Computed values

## Sr2Ni3RuGe4 (space group C222)
SOGGA results
enthalpy of formation: -0.54 eV atom⁻¹

## rhombohedral Cd₂Zn₂Se₃Te (space group R3m, no. 160)
PBEsol results
enthalpy of formation: -0.53 eV atom⁻¹

## triclinic Mg₂Hg₄S₂Te₃Se (space group P1, no. 1)
r2SCAN results
enthalpy of formation: -0.56 eV atom⁻¹

## trigonal CdAt₂ (space group P-3m1, no. 164), isolated sheet, 1 layer thick
rev-vdW-DF2 results
enthalpy of formation: -0.54 eV atom⁻¹

## monoclinic Zn₃STeSe (space group Cc, no. 9)
vdW-DF-cx results
remark: doubtful: it includes the strain energy of another functional's geometry
enthalpy of formation: -0.58 eV atom⁻¹

## Rb2VCl3F (space group Immm)
r2SCAN results
remark: not the ground state
enthalpy of formation: -2.29 eV atom⁻¹

## tetragonal MgBeSn₂As₄ (space group I-4, no. 82)
PET-MAD-S 1.6 (machine-learned potential) results
enthalpy of formation: -0.31 eV atom⁻¹

## tetragonal RuRh₄Al₅ (space group P4/mmm, no. 123)
r²SCAN+SOC results
remark: doubtful: it includes the strain energy of another functional's geometry
enthalpy of formation: -1.10 eV atom⁻¹

## monoclinic In₂Sb₂S₃Te₃ (space group Pm, no. 6), isolated sheet, 1 layer thick
r²SCAN+D3(BJ) results
enthalpy of formation: -0.29 eV atom⁻¹

## orthorhombic BeZnS₂ (space group Pmn2₁, no. 31)
PBEsol results
enthalpy of formation: -0.94 eV atom⁻¹

## orthorhombic NiAu₅Cu₆ (space group Cmmm, no. 65)
r²SCAN+rVV10 results
remark: doubtful: it includes the strain energy of another functional's geometry
enthalpy of formation: -0.03 eV atom⁻¹

## ScCu4P2 (space group R-3m)
PBEsol results
enthalpy of formation: -0.49 eV atom⁻¹

## VPd2Au2 (space group I4/mmm)
PET-OMat-S (machine-learned potential) results
enthalpy of formation: -0.17 eV atom⁻¹

## rhombohedral BaBiO₃
PBEsol results
enthalpy of formation: -1.90 eV atom⁻¹

## monoclinic Ca₂Pt₂GaSn₃ (space group Cm, no. 8)
PET-MAD-S 1.6 (machine-learned potential) results
enthalpy of formation: -0.80 eV atom⁻¹

## rhombohedral YMo₃WCu₃O₁₂ (space group R-3, no. 148)
PBEsol results
enthalpy of formation: -1.73 eV atom⁻¹

## Ag2HgGeSe2Te2 (space group Fmm2)
r2SCAN results
enthalpy of formation: -0.17 eV atom⁻¹

## monoclinic TiSnS₄ (space group P2₁/c, no. 14)
HSE06 results
remark: doubtful: it includes the strain energy of another functional's geometry
enthalpy of formation: -0.65 eV atom⁻¹

## Ag4Ge2S4TeSe (space group Cm)
PBEsol results
enthalpy of formation: -0.18 eV atom⁻¹

## triclinic CdZn₂HgS₃Se (space group P1, no. 1)
HSE06 results
remark: doubtful: it includes the strain energy of another functional's geometry
enthalpy of formation: -0.68 eV atom⁻¹

## rhombohedral Co₄Cu (space group R-3m, no. 166)
PBEsol results
enthalpy of formation: 0.06 eV atom⁻¹

## tetragonal RbK₂OCl (space group P4/mbm, no. 127)
r2SCAN results
enthalpy of formation: -1.57 eV atom⁻¹

## monoclinic CeP₂ (space group P2₁/c, no. 14)
BEEF-vdW results
remark: doubtful: it includes the strain energy of another functional's geometry
enthalpy of formation: -1.01 eV atom⁻¹

## rhombohedral LaYBiTe (space group R3m, no. 160)
PBEsol results
enthalpy of formation: -1.27 eV atom⁻¹

## tetragonal In₃PAs₂ (space group I-4m2, no. 119)
r2SCAN results
enthalpy of formation: -0.38 eV atom⁻¹

## tetragonal YFeB (space group P4/nmm, no. 129)
SevenNet-l3i5 (machine-learned potential) results
enthalpy of formation: -0.47 eV atom⁻¹

## orthorhombic KTlCu₂Cl₄ (space group I222, no. 23)
PET-OMat-S (machine-learned potential) results
enthalpy of formation: -1.11 eV atom⁻¹

## Ni8Sb (space group I4/mmm)
r2SCAN results
enthalpy of formation: 0.00 eV atom⁻¹

## monoclinic Li₄Nb₄S₇O (space group Cm, no. 8)
r2SCAN results
enthalpy of formation: -1.58 eV atom⁻¹

## hexagonal Ca₃PtGa₃Sn₂ (space group P-62m, no. 189)
PET-MAD-S 1.6 (machine-learned potential) results
enthalpy of formation: -0.69 eV atom⁻¹

## hexagonal HfCuGa (space group P-62m, no. 189)
r²SCAN+SOC results
enthalpy of formation: -0.43 eV atom⁻¹

## hexagonal Hf₂ZrMo₃N₆ (space group P-62m, no. 189)
N12 results
remark: doubtful: it includes the strain energy of another functional's geometry
enthalpy of formation: -0.85 eV atom⁻¹